First-principles data

bare Si(001)-2×1 surface, reaction AsH3(g) → AsH2* + H* (dissociative adsorption) at facing atoms of two dimer rows (bare Si and bare Si), 2.36 nm² cell | transition-state theory on RPBE//r2SCAN+rVV10 (remark: r2SCAN+rVV10 missed its lab check on barriers; a state with two lone dangling bonds may have a lower, spin-polarized form) | log10 of the rate constant of crossing the barrier in s⁻¹ (from the adsorbed state, 400 °C): 11.9 | log10 of the rate constant of crossing the barrier in s⁻¹ (from the adsorbed state, 600 °C): 12.0 | log10 of the rate constant of crossing the barrier in s⁻¹ (from the adsorbed state, 800 °C): 12.1 | log10 of the rate constant of crossing the barrier in s⁻¹ (from the adsorbed state, 1000 °C): 12.2
amorphous SiO2 with 4.1 OH per nm², reaction O-H* + O-Si(OEt)3* → (O)2Si(OEt)2* + EtOH (later ligand exchange; following O-H* + Si(OEt)4 → O-Si(OEt)3* + EtOH; the grafted Si is bonded to one O of the surface), 1.45 nm² cell | transition-state theory on r2SCAN+rVV10 (remark: this method missed its lab check on barriers; one patch of a glass that a learned potential made) | log10 of the rate constant of crossing the barrier in s⁻¹ (100 °C): -2.4 | log10 of the rate constant of crossing the barrier in s⁻¹ (200 °C): 0.6 | log10 of the rate constant of crossing the barrier in s⁻¹ (300 °C): 2.5 | log10 of the rate constant of crossing the barrier in s⁻¹ (400 °C): 3.8
(100)-(2×1) Si0.5Ge0.5 with one Cl on each dimer atom, etch step (*Ge)2GeCl2 → the surface without it + GeCl2(g) (GeCl2 leaving; once the site has reacted with 1 Cl2), at a site where one Ge atom starts bonded to Cl at 2.14, Cl at 2.25, Ge at 2.43, Ge at 2.53 Å, 1.22 nm² cell | transition-state theory on HSE06-D3(BJ)//r2SCAN+rVV10 with a ωB97M-V cluster correction (remark: r2SCAN+rVV10 missed its lab check on barriers; a lower path may exist; includes the strain of a crowded layer; one random arrangement of the alloy) | log10 of the rate constant of crossing the barrier in s⁻¹ (from the start of the path, 25 °C): -3.8 | log10 of the rate constant of crossing the barrier in s⁻¹ (from the start of the path, 250 °C): 3.7 | log10 of the rate constant of crossing the barrier in s⁻¹ (from the start of the path, 600 °C): 7.8